the O-site N dopant in a-InGaZnO$_4$ (fourfold O site in the pristine host, with Ga at 1.91 Å and In at 2.14, 2.26 and 2.33 Å) was studied in DFT-HSE06 (remark: a learned potential made the glass; not checked against measurements, and a related check on crystals missed; a single hole may be bound too weakly; one site in one model), where its transition level below conduction band (+1/0) equals 1.39 eV, its transition level below conduction band (0/-1) equals 0.92 eV, its transition level above valence band (+1/0) equals 1.09 eV and its transition level above valence band (0/-1) equals 1.55 eV.

chlorine substituting for oxygen in amorphous indium gallium zinc oxide (In:Ga:Zn = 1:3:6) (averaged across sites, E$_F$ at the CBM, relative to half the Cl$_2$ and half the O$_2$ energies) was studied in HISS (remark: a learned potential made the glass; not checked against measurements; some of its traps are shallow in r2SCAN, and may ionise in a larger cell), where its formation energy (charge -1) equals 2.40 eV.

Within RPA+rSE@PBEsol//r2SCAN+rVV10, ZrCl$_4$(ads) on β-Si$_3$N$_4$(0001), surface termination 6.0 NH$_2$/nm² + 6.0 NH/nm² (0.67 intact molecules per nm²) (remark: not checked against measurements) is found to have an adsorption energy (negative if bound) of -1.35 eV.

F atom transfer from adsorbed SiClF$_2$ to the Si-terminated NbSi$_2$(10$\bar{1}$2) surface, leaving SiClF* was studied in optB88-vdW//rev-vdW-DF2 (remark: not checked against measurements), where its reaction energy (each species adsorbed separately) equals 0.25 eV.

Within DFT-HSE06, Ir on Si's site in alpha-quartz SiO2 in P3221 (charge 0, spin 3/2, about C1 symmetry, nucleus: Ir with 4 O at 1.84 to 1.86 Å, part of the defect and with the most spin) (remark: transition-metal guests' couplings missed their lab check; much of the isotropic part may be the PAW potential's error; the PAW potential made test molecules' isotropic parts too large; the orbital term is left out, and may be large; the isotropic part lacks core polarization; in a test radical the isotropic part was over 25% off the all-electron value) is found to have a principal ¹⁹³Ir hyperfine value (smallest in size) of -84.1 MHz, a principal ¹⁹³Ir hyperfine value (middle in size) of -86.1 MHz and a principal ¹⁹³Ir hyperfine value (largest in size) of -92.6 MHz.

Within DFT-HSE06, N$_{\mathrm{O}}$ in anatase (O$_2$Ti) (charge 0, spin 1/2, about C2v symmetry, nucleus: Ti with 5 O at 1.92 to 2.00 Å and 1 N at 2.07 Å, 2.07 Å from the atom with the most spin) (remark: this charge is never the stable one) is found to have a principal ⁴⁷Ti hyperfine value (smallest in size) of 2.41 MHz, a principal ⁴⁷Ti hyperfine value (middle in size) of 3.45 MHz, a principal ⁴⁷Ti hyperfine value (largest in size) of 4.30 MHz and a core-polarization part of the isotropic ⁴⁷Ti hyperfine coupling of -0.23 MHz.

Within r2SCAN+rVV10, a surface Al atom (bonded to 6 Ni and 4 Al, and to Cl of the adsorbate; level with the adsorbate-free surface's top heavy atom; one of 2 alike) beside reacted SOCl2 (split into OS (on Al and Ni) and 2 × Cl (on Al and Ni)) on bare NiAl (110) substrate (adsorption density 1.08 nm⁻²) (remark: other products may be lower) is found to have a shortest bond length Al-Ni of 2.42 Å, a longest bond length Al-Ni of 2.56 Å, a shortest bond length Al-Al of 2.79 Å, a longest bond length Al-Al of 2.97 Å and a bond length Al-Cl (to the adsorbate) of 2.59 Å.

the gas-phase dissociation WF2(OH) → WF2 + OH was studied in PBE0-D3(BJ)//ωB97X-D3(BJ) (remark: not checked against measurements; a ground state's spin is unsure), where its bond dissociation energy at 0 K equals 4.51 eV.

Within DFT (LDA), Al-doped rutile TiO$_2$ with 1 Al replacing Ti and 1 interstitial H per 16 formula units (minimum-energy configuration among those tried, relaxed to σ = 0, SG P1, ideal rutile axes a ≤ b, one domain, 0 K, constant strain) (remark: the same calculation in r2SCAN+rVV10 missed its lab check; the rutile cell can't hold a distortion that may lower it; functionals disagree over twofold along one direction; undoped rutile TiO2 comes out much too soft) is found to have a mean static permittivity of 138, a static permittivity along a of 96.8, a static permittivity along b of 121 and a static permittivity along c of 197.

The reaction O-H* + Ru(EtCp)(NC4H4) → O-Ru(NC4H4)* + EtCpH (Ru(EtCp)(NC4H4) = (ethylcyclopentadienyl)(pyrrolyl)ruthenium) on amorphous HfO2 with 6.7 OH per nm² (1.19 nm² cell, gas at 10 Pa) was studied in transition-state theory on rev-vdW-DF2//r2SCAN+rVV10 (remark: this method missed its lab check on sticking probabilities; one patch of a glass that a learned potential made; with estimated vibrations), where its log10 of the net rate per site in s⁻¹, ignoring competing reactions (150 °C) equals -13.7, its log10 of the net rate per site in s⁻¹, ignoring competing reactions (250 °C) equals -9.1, its log10 of the net rate per site in s⁻¹, ignoring competing reactions (350 °C) equals -7.8 and its log10 of the net rate per site in s⁻¹, ignoring competing reactions (450 °C) equals -7.1.

Within detailed balance with unit sticking on optB88-vdW//rev-vdW-DF2, MoOI$_3$ adspecies on the Si termination of Mo$_3$Si(110) (remark: the same calculation in rev-vdW-DF2 missed its lab check on binding energies) is found to have a log10 of the desorption rate constant in s⁻¹ (200 °C) of -23.4, a log10 of the desorption rate constant in s⁻¹ (300 °C) of -16.0 and a log10 of the desorption rate constant in s⁻¹ (400 °C) of -10.8.

Si$_{\mathrm{i}}$ in 3C-CSi in F$\bar{4}$3m (3C polytype, charge +1, spin 1/2, about Cs symmetry, nucleus: Si with 3 C at 1.77 to 1.98 Å and 4 Si at 2.14 to 2.39 Å, part of the defect, 2.14 Å from the atom with the most spin) was studied in DD-PBE0 on HSE06 geometries (remark: this charge is never the stable one; the state is in doubt; the isotropic part lacks core polarization), where its isotropic ²⁹Si hyperfine coupling a equals -19.5 MHz and its axial ²⁹Si hyperfine coupling b (A∥ = a + 2b) equals -3.88 MHz.